Calculated properties

Cd1 Cu2 Se3 Sn1 Te1 (Cm, No. 8) by HSEsol -> calculated least direct gap 0.62 eV, calculated band gap with spin-orbit coupling 0.52 eV, density 5.95 g/cm³, energy above competing phases 10 meV/atom